Q: What does r2SCAN ΔSCF on HSE06 geometries give for an Al atom (bonded to 4 O at 1.69 to 1.82 Å; 2.8 Å from the defect's centre; 4.0 Å into the amorphous Al2O3 from the interface) at an O vacancy with added N (charge +4; spin moment 1 μB; 1.5 Å into the amorphous Al2O3 from the interface) in a stack of non-crystalline Al2O3 layer over a non-crystalline InGaZnO4 underlayer (remark: atoms' shifts narrowly missed their lab check; one small model of the interface; the mean of any spin-split line; includes a wider rearrangement of the stack; an unsure alignment; atoms move off their sites; the frozen core made Al's shifts 12% off in test molecules)?
A: The Al 2p binding energy shift relative to the average inside the defect-free amorphous Al2O3 is 0.57 eV.

Q: What does HSE06 ΔSCF give for an Al atom (bonded to 5 O at 1.79 to 2.12 Å; bonded to the added O; 2.7 Å into the amorphous Al2O3 from the interface) at interstitial O (charge 0; 2.9 Å into the amorphous Al2O3 from the interface) in a stack of non-crystalline Al2O3 layer over a non-crystalline InGa3Zn2O8 underlayer (remark: atoms' shifts narrowly missed their lab check; one small model of the interface; includes a wider rearrangement of the stack; the frozen core made Al's shifts 12% off in test molecules)?
A: The EB(Al 2p, with defect) − EB(Al 2p, same atom without defect) is -0.08 eV.

Task: estimate the PBEsol ΔSCF on HSE06 geometries result for an Al atom (bonded to 3 N at 1.87 to 1.88 Å and 1 Se at 2.38 Å; bonded to the added Se; 1.0 Å into the Al0.25Ga0.75N from the interface at the metal face (0001) of Al0.25Ga0.75N) at an N dangling bond (backed by two Si and one Al) with Se in place of the N (charge 0; 1.4 Å into the amorphous Si3N4 from the interface at the metal face (0001) of Al0.25Ga0.75N) in a stack of Al0.25Ga0.75N with Si3N4 films on its polar faces (remark: atoms' shifts narrowly missed their lab check; one small model of the interface; the frozen core made Al's shifts 12% off in test molecules).
Answer: EB(Al 2p, with defect) − EB(Al 2p, same atom without defect) -0.38 eV, Al 2p initial-state shift referenced to the same atom without the defect -0.24 eV and final-state (screening) contribution to the Al 2p binding energy shift relative to the same atom in the defect-free structure -0.14 eV

Q: What does HSE06 ΔSCF give for an Al atom (bonded to 4 O at 1.82 to 2.09 Å and 1 Zn at 2.77 Å; 1.9 Å from the defect's centre; 0.1 Å into the amorphous InGaZn4O7 from the interface) at an O vacancy (charge 0; 0.1 Å into the amorphous Al2O3 from the interface) in a stack of non-crystalline Al2O3 layer over a non-crystalline InGaZn4O7 underlayer (remark: atoms' shifts narrowly missed their lab check; one small model of the interface; includes a wider rearrangement of the stack; the frozen core made Al's shifts 12% off in test molecules; includes this model's interface dipole)?
A: The Al 2p binding energy shift relative to the average inside the defect-free amorphous Al2O3 is -0.35 eV.